Calculated properties

orthorhombic TaNbMnB4 [Imm2, orthorhombic] was studied in r²SCAN, where its N(E) within ~0.2 eV of E_F equals 0.242 states/eV per atom, its spin polarization near E_F equals -13.42 % and its maximum spin magnetic moment on a single atom equals 2.719 Bohr magnetons.
orthorhombic MnFeAl2 [Cmcm, orthorhombic] was studied in GGA-PBEsol, where its cell parameter a equals 5.902 angstrom, its unit cell dimension b equals 5.589 angstrom and its unit-cell parameter c equals 5.828 angstrom.
trigonal Ca3Cu2Zn2P4 [P-3m1, trigonal] was studied in HSE (remark: doubtful), where its computed largest energy gap near the Fermi level equals 0.682 eV.
Within DD-RSH-CAM, a neutral chlorine monovacancy (V_Cl) (site 2 of 2) in monoclinic Mn2Cl2BrI [Cm, monoclinic] (24-atom cell) is found to have a total spin moment per cell of 1 Bohr magnetons and a maximum spin magnetic moment on a single atom of 4.717 Bohr magnetons.
Within r²SCAN, the (010) surface of orthorhombic Ti6MoCo5 [Cmmm, orthorhombic] (18.8 Å film) is found to have a γ_surf of 2.12 J m⁻².
Within v2-sregTM, the (010) surface of orthorhombic CrMoAs2 [Pmc21, orthorhombic] (18.7 Å film) is found to have a N(E) within ~0.2 eV of E_F of 0.823 states/eV per atom.
Within AM05, a ruthenium dopant on a zinc site (Ru_Zn) in tetragonal zinc silicate (Zn2SiO4) [I-42d, tetragonal] (1 in 16) (remark: doubtful: a missing or small moment may come from starting with too little spin, or none) is found to have a total spin moment per cell of 2 Bohr magnetons and a maximum spin magnetic moment on a single atom of 1.540 Bohr magnetons.
Within HSE, the (100) surface of tetragonal BeCdSn2As4 [I-4, tetragonal] (8.7 Å film) is found to have an ionization potential (IP) of 4.98 eV.
Within GW (G₀W₀@r2SCAN), a silicon dopant on a germanium site (Si_Ge) in thortveitite-type scandium pyrogermanate [C2/m, monoclinic] (1 in 6) is found to have a computed largest energy gap near the Fermi level of 7.222 eV and a computed HOMO-LUMO energy gap ΔE_HL of 7.222 eV.
Within GGA-PBEsol, Br substituting for Te (4-fold site) in ZrTiTe3 [P-1] (1 in 18) is found to have a N(E) within ~0.4 eV of E_F of 0.704 states/eV per atom.
Within r2SCAN+rVV10, Zr2WTiTe8 [C2/m] is found to have a N(E) within ~0.4 eV of E_F of 0.524 states/eV per atom.
Within r2SCAN+SOC, the (110) surface of tetragonal Nb4VRu [P4/mmm, tetragonal] (11.2 Å film) is found to have a WF of 4.36 eV.
Within HSE, the neutral gallium self-interstitial (Ga_i) in monoclinic InGaAl3P5 [Cm, monoclinic] (30-atom cell) is found to have a computed largest energy gap near the Fermi level of 1.553 eV and a computed HOMO-LUMO energy gap ΔE_HL of 0.000 eV.
Within LDA+U, a 2D sheet of orthorhombic vanadium(III) oxide chloride (VOCl) [Pmmn, orthorhombic] (1 layer) is found to have a maximum spin magnetic moment on a single atom of 1.856 Bohr magnetons.
ZrSHCl [R3m] was studied in PET-OMat-S+D3(BJ) (machine-learned potential), where its elastic tensor component C44 equals 8.61 GPa and its polycrystalline Poisson's ratio ν (Hill average) equals 0.272.
Within HSE, K2Na2PbO4 [C2/m] is found to have a V/N of 17.0 Å³ per atom.
Within GGA-PBEsol, a film, in (10-10) orientation, of CuIn (about 11 Å thick, with Sn for the outermost In) is found to have a mean nearest-neighbor separation of 2.596 angstrom, a vertical height h between the lowest and highest atoms of 9.339 angstrom and a nearest-neighbor distance between a substituted site and the rest of the film of 2.652 angstrom.
Within r²SCAN, the (100) surface of tetragonal GaAl2N3 [I-4m2, tetragonal] (6.3 Å film) is found to have an ionization potential (IP) of 5.90 eV.
The (11-20) surface of hexagonal NaIBr2 [P63/mmc, hexagonal] (6.9 Å film) was studied in r²SCAN, where its γ_surf equals 0.11 J m⁻².
Within GGA-PBEsol, the (11-20) surface of Ga3Al2N2As3 [R3m] (5.5 Å film) is found to have a γ_surf of 0.52 J m⁻².
Within r²SCAN, an indium dopant on a tin site (In_Sn) in trigonal SrSnTeO6 [P312, trigonal] (1 in 6) is found to have an energy of substitution of 2.50 eV.
rhombohedral InGa4Al2As7 [R3m, rhombohedral] was studied in r2SCAN+D3(BJ), where its computed largest energy gap near the Fermi level equals 0.659 eV and its computed HOMO-LUMO energy gap ΔE_HL equals 0.659 eV.
The (11-20) surface of Ca2Cu2PAs [P-6m2] (4.1 Å film) was studied in GGA-PBEsol, where its ionization potential (IP) equals 3.87 eV.
The (10-11) surface of rhombohedral NiCu [R-3m, rhombohedral] (8.5 Å film) was studied in GGA-PBEsol, where its magnetic moment per atom equals 0.22 μB/atom.
The (10-10) surface of trigonal InGa3Al2N6 [P31m, trigonal] (14.5 Å film) was studied in r²SCAN, where its electron affinity equals 3.82 eV.
tetragonal W2MoGe2Si4 [I4mm, tetragonal] was studied in HSE, where its N(E) within ~0.4 eV of E_F equals 0.085 states/eV per atom.
The (101) surface of tetragonal Ti4Nb3 [I4/mmm, tetragonal] (9.7 Å film) was studied in OFR2, where its N(E) within ~0.2 eV of E_F equals 1.581 states/eV per atom.
Within TM, the (110) surface of LaPtAs [I41md] (4.5 Å film) is found to have a N(E) within ~0.2 eV of E_F of 0.598 states/eV per atom.
Within GGA-PBEsol, the (11-20) surface of rhombohedral NaYSSe [R3m, rhombohedral] (8.0 Å film) is found to have a γ_surf of 0.79 J m⁻².
Bi substituting for Cd in PbCdI4 [C2/m] (1 in 6) was studied in DFT-LDA (remark: doubtful: it includes the strain energy of another functional's geometry), where its energy of substitution equals 1.43 eV.
The (10-10) surface of hexagonal TiPo [P63/mmc, hexagonal] (12.9 Å film) was studied in r²SCAN, where its mean nearest-neighbor separation equals 2.888 angstrom, its film thickness t from the outermost nuclear positions equals 13.10 angstrom and its minimum interatomic distance equals 2.876 angstrom.
cubic CuCr4AlSe8 [F-43m, cubic] was studied in mBJ, where its computed largest energy gap near the Fermi level equals 0.536 eV and its computed HOMO-LUMO energy gap ΔE_HL equals 0.536 eV.